{"compound": "HgAl2S4", "space_group": "No. 82", "system": "Ge_{Al} (site 2 of 2), 1 in 16", "method": "r²SCAN", "lattice constant a [Å]": 5.580, "lattice constant c [Å]": 10.28, "mean distance from the doped site to its 4 nearest neighbours [Å]": 2.401, "change in volume per atom [%]": 0.405}
{"compound": "Sr2Pd6Ga", "space_group": "No. 12", "method": "r²SCAN", "elastic Debye temperature [K]": 251.9}
{"compound": "CaCuBi(10-10)", "space_group": "No. 189", "system": "6.2 Å film", "method": "HSE", "ionization energy [eV]": 3.1}
{"compound": "CaMg5AlIn", "space_group": "No. 15", "method": "GGA-PBEsol", "volume [Å³/atom]": 23}
{"compound": "Sr2Pt3Sn", "space_group": "No. 166", "system": "Ba_{Sr}, 1 in 8", "method": "HSE", "substitution energy [eV]": 0.4}
{"compound": "K2CuP", "space_group": "No. 63", "system": "Ni_{Cu}, 1 in 8", "method": "WC", "net spin moment of the cell [μB]": 1, "largest spin moment on one atom [μB]": 0.605}
{"compound": "FeNiAl2", "space_group": "No. 123", "method": "HSE", "density of states within about 0.4 eV of the Fermi level [states/eV per atom]": 0.253}
{"compound": "Th2NAsO", "space_group": "No. 156", "system": "neutral V_{N}, 30-atom cell", "method": "MS-B86bl", "net spin moment of the cell [μB]": 1.002, "largest spin moment on one atom [μB]": 0.070}
{"compound": "Ti3FeAl3Si2", "space_group": "No. 157", "system": "neutral V_{Si}, 27-atom cell, from the pure elements", "method": "HSE", "remark": "doubtful: it includes the strain energy of another functional's geometry", "formation energy [eV]": 2.3}
{"compound": "MgCu2SiS4(100)", "space_group": "No. 121", "system": "10.8 Å film", "method": "HSE", "electron affinity [eV]": 4.2}
{"compound": "LaZrNi4Ga2", "space_group": "No. 187", "system": "Sn_{Ga}, 1 in 8", "method": "HSE", "density of states within about 0.4 eV of the Fermi level [states/eV per atom]": 0.521}
{"compound": "Rb2SeF4Br2", "space_group": "No. 139", "method": "PBE0", "computed widest gap near the Fermi level [eV]": 3.514, "computed gap between filled and empty levels [eV]": 3.514}
{"compound": "Cu5Sb(010)", "space_group": "No. 12", "system": "5.6 Å film", "method": "HSE", "density of states within about 0.2 eV of the Fermi level [states/eV per atom]": 0.240}
{"compound": "Y3Pt2PdIn2Sn", "space_group": "No. 38", "method": "mBEEF", "remark": "doubtful", "density of states within about 0.2 eV of the Fermi level [states/eV per atom]": 0.462}
{"compound": "NaSrGaF6", "space_group": "No. 149", "system": "O_{F}, 5.56% O", "method": "mTASK", "remark": "doubtful", "computed widest gap near the Fermi level [eV]": 4.612}
{"compound": "TaWS4", "space_group": "No. 187", "system": "neutral V_{S} (next to 3 W), 24-atom cell, from the pure elements", "method": "LAK", "remark": "doubtful: it includes the strain energy of another functional's geometry", "formation energy [eV]": 3.3}
{"compound": "CsVI3(10-10)", "space_group": "No. 194", "system": "13.8 Å film", "method": "GGA-PBEsol", "remark": "not the ground state", "ionization energy [eV]": 3.0}
{"compound": "WRh7", "space_group": "No. 225", "system": "neutral V_{Rh} (next to 12 Rh), 32-atom cell", "method": "WC", "density of states within about 0.4 eV of the Fermi level [states/eV per atom]": 1.101}
{"compound": "TiAl3-type TaPd3", "system": "Au_{Pd} (site 2 of 2), 1 in 27", "method": "r²SCAN+SOC", "density of states within about 0.4 eV of the Fermi level [states/eV per atom]": 0.368}
{"compound": "Pt3Se4Te2", "system": "neutral V_{Se} (site 1 of 4) in a sheet, 27-atom cell", "method": "HSE", "remark": "doubtful", "computed widest gap near the Fermi level [eV]": 0.306, "computed gap between filled and empty levels [eV]": 0.306}
{"compound": "VMo2(010)", "space_group": "No. 63", "system": "13.0 Å film", "method": "DFT-LDA", "computed band gap [eV]": 0.0}
{"compound": "CaCu2P2", "space_group": "No. 129", "system": "neutral V_{Cu} (4-fold site), 30-atom cell", "method": "r²SCAN", "density of states within about 0.4 eV of the Fermi level [states/eV per atom]": 0.333}
{"compound": "ScNi2Zn", "space_group": "No. 123", "system": "neutral V_{Sc}, 32-atom cell, from the pure elements", "method": "MACE-MPA-0 (machine-learned potential)", "formation energy [eV]": 3.1}
{"compound": "NaLiSeO4(100)", "space_group": "No. 82", "system": "5.3 Å film", "method": "GGA-PBEsol", "ionization energy [eV]": 6.6}